DFT results

| compound | symmetry | system | functional | remark | result | experiment |
|---|---|---|---|---|---|---|
| cubic silver oxide (111) surface | Pn-3m | slab thickness = 10.9 Å | PBE+D4 | doubtful: it includes the strain energy of another functional's geometry | surface energy γ 0.7 J m-2 | - |
| Hg1 O2 Zn1 (11-20) surface | P3m1 | slab thickness = 3.4 Å | PET-OMAD-S (machine-learned potential) | - | surface energy γ 0.3 J m-2 | - |
| CSi3 | P3m1 | (11-20) surface, 10.1 Å film | DFT (LDA) | doubtful: it includes the strain energy of another functional's geometry | surface energy γ 0.7 J m-2 | - |
| Hf1 S1 Se1 | P2_1/m | sheet, 2L | r2SCAN+rVV10 | - | ionisation energy 6.1 eV | - |
| Ni1 Ru1 Si4 (101) surface | P4/mmm | slab thickness = 9.5 Å | DFT-PBEsol | - | workfunction 5.0 eV | - |
| SnHfO4 | I41md | - | PET-OMat-S (machine-learned potential) | - | mean atomic volume 13 Å^3/atom | - |
| Hf1 Mo2 Si6 (001) surface | C222 | slab thickness = 13.0 Å | DFT-r2SCAN | - | average distance from each atom to its closest neighbor 2.524 Å; slab thickness between the outermost nuclei 11.02 Å; shortest interatomic distance 2.458 Å | - |
| C3 Ta2 Zr1 (001) surface | Immm | slab thickness = 19.3 Å | vdW-DF-cx | doubtful: it includes the strain energy of another functional's geometry | surface energy γ 4.2 J m-2 | - |
| fcc aluminum | - | N_i[0], 36-atom host supercell, chemical potentials taken from the elemental phases | DFT-r2SCAN | doubtful: it includes the strain energy of another functional's geometry | energy of formation -1.1 eV | - |
| Ge3 Si1 | R3m | As_Si, on 1 of 7 sublattice sites | DFT-PBEsol | doubtful | substitution energy E_sub 0.5 eV | - |
| S3 Sb4 Te3 (010) surface | C2/m | slab thickness = 8.2 Å | DFT-PBEsol | doubtful: it includes the strain energy of another functional's geometry | surface energy γ 0.5 J m-2 | - |
| rhombohedral indium oxide (0001) surface | - | slab thickness = 4.9 Å | PBE+D3(BJ) | - | electron affinity 4.5 eV | In2O3 (Ia-3): electron affinity = 4.45 eV |
| In2 La3 Sc1 (10-10) surface | P-3m1 | slab thickness = 9.6 Å | DFT-PBE | - | surface energy γ 0.9 J m-2 | - |
| bcc vanadium (110) surface | - | slab thickness = 6.3 Å | DFT-r2SCAN | - | D(E) averaged from about 0.2 eV below to about 0.2 eV above EF 1.507 states/eV per atom | - |
| WMo3S2Se6 | Cm | neutral Mo vacancy (site 3 of 3), 24-atom cell | SCAN | - | theoretical electronic gap between occupied and empty levels 0.000 eV | - |
| Ge2 Se1 Te1 | Cm | Se_Te[0] (site 1 of 3), 36 atoms/cell | DFT-r2SCAN | - | average outward movement of the atoms coordinating the defect site -0.052 Å; largest displacement of a host atom 0.124 Å | - |
| Mg1 O6 Zn5 | P31m | - | MACE-MPA-0 (machine-learned potential) | without LO-TO splitting | highest Γ-point phonon frequency 506 cm-1 | - |
| Cl4 Cs2 In1 Li1 | P4mm | - | r2SCAN0 | - | theoretical max. energy gap near EF 4.739 eV; theoretical electronic gap between occupied and empty levels 4.739 eV | - |
| Ge7 Sb4 Sn1 | P2 | - | PET-OMAD-S (machine-learned potential) | doubtful: the cell and its end members may not have kept one structure | enthalpy of mixing ΔH_mix from the P2 end members SbSn2 and SbGe2 4.854 meV per atom | - |
| thortveitite (scandium disilicate) | - | (110) surface plane, slab thickness = 15.2 Å | DFT-PBE | doubtful: it includes the strain energy of another functional's geometry | surface energy γ 0.8 J m-2 | - |
| S1 Se1 W1 | C2/m | - | PBE+D3(BJ) | - | mean atomic volume 19 Å^3/atom | - |
| HfWN2 | P-6m2 | (11-20) surface, 4.4 Å film | DFT-PBE | - | workfunction 4.0 eV | - |
| PdPtCl4 | - | sheet | SevenNet-0 (machine-learned potential) | doubtful: it relaxed to a cell whose proportions differ from the given one's by over 8% | enthalpy of formation -0.5 eV atom⁻¹ | - |
| lead(IV) sulfide | I4/mcm | V_S[0], 24 atoms/cell | DFT-HSE06 | - | theoretical max. energy gap near EF 0.584 eV; theoretical electronic gap between occupied and empty levels 0.584 eV | - |